Computed values

HSE06+SOC run on BaSr3Ti4O12 (I4mm), electrons finished: S at carrier concentration 1e+18 cm⁻³ and T = 300 K = -504 μV/K, S at carrier concentration 1e+19 cm⁻³ and T = 300 K = -309 μV/K, S at carrier concentration 1e+20 cm⁻³ and T = 300 K = -136 μV/K, S at carrier concentration 1e+21 cm⁻³ and T = 300 K = -58 μV/K
r2SCAN+SOC run on CsB9H14 (P-1), conduction-band electrons finished: S at carrier concentration 1e+18 cm⁻³ and T = 300 K = -676 μV/K, S at carrier concentration 1e+19 cm⁻³ and T = 300 K = -478 μV/K, S at carrier concentration 1e+20 cm⁻³ and T = 300 K = -281 μV/K, S at carrier concentration 1e+21 cm⁻³ and T = 300 K = -96 μV/K
HSE06+SOC run on ZnGa2TeSe3 (P1), conduction-band electrons finished: S at carrier concentration 1e+18 cm⁻³ and T = 300 K = -282 μV/K, S at carrier concentration 1e+19 cm⁻³ and T = 300 K = -129 μV/K, S at carrier concentration 1e+20 cm⁻³ and T = 300 K = -50 μV/K
r2SCAN+SOC run on CdC5ONH5Cl2 (C2/c), holes finished: S at carrier concentration 1e+18 cm⁻³ and T = 300 K = 697 μV/K, S at carrier concentration 1e+19 cm⁻³ and T = 300 K = 499 μV/K, S at carrier concentration 1e+20 cm⁻³ and T = 300 K = 303 μV/K, S at carrier concentration 1e+21 cm⁻³ and T = 300 K = 115 μV/K
r2SCAN+SOC run on BaSrZn2F8 (I-4), conduction-band electrons finished: S at carrier concentration 1e+18 cm⁻³ and T = 300 K = -419 μV/K, S at carrier concentration 1e+19 cm⁻³ and T = 300 K = -227 μV/K, S at carrier concentration 1e+20 cm⁻³ and T = 300 K = -76 μV/K
HSE06+SOC run on AlCl3 (C2/m), holes finished: S at carrier concentration 1e+18 cm⁻³ and T = 300 K = 610 μV/K, S at carrier concentration 1e+19 cm⁻³ and T = 300 K = 414 μV/K, S at carrier concentration 1e+20 cm⁻³ and T = 300 K = 238 μV/K, S at carrier concentration 1e+21 cm⁻³ and T = 300 K = 131 μV/K
r2SCAN+SOC run on Ag2ZnSnTe2S2 (Fmm2), conduction-band electrons (remark: The undoped crystal's own electrons and holes change the coefficient by 10 μV/K or more up to 10¹⁹ per cm³ at 300 K, up to 10²⁰ at 600 K and up to 10²⁰ at 900 K, and the second set's often at heavier doping and lower temperature too. Those values, of which some even have their sign reversed, hang on the overlap, and on giving electrons and holes the same relaxation time. r2SCAN can close a real gap. HSE06 gives these bands a gap of 0.24 eV) finished: S at carrier concentration 1e+18 cm⁻³ and T = 300 K = 10 μV/K, S at carrier concentration 1e+19 cm⁻³ and T = 300 K = -26 μV/K, S at carrier concentration 1e+20 cm⁻³ and T = 300 K = -65 μV/K, S at carrier concentration 1e+21 cm⁻³ and T = 300 K = -27 μV/K
r2SCAN+SOC run on Ba(N3)2 (P2_1/m), holes (remark: The holes are so heavy that they may hop rather than move in bands, which the calculation assumes) finished: S at carrier concentration 1e+18 cm⁻³ and T = 300 K = 684 μV/K, S at carrier concentration 1e+19 cm⁻³ and T = 300 K = 486 μV/K, S at carrier concentration 1e+20 cm⁻³ and T = 300 K = 290 μV/K, S at carrier concentration 1e+21 cm⁻³ and T = 300 K = 124 μV/K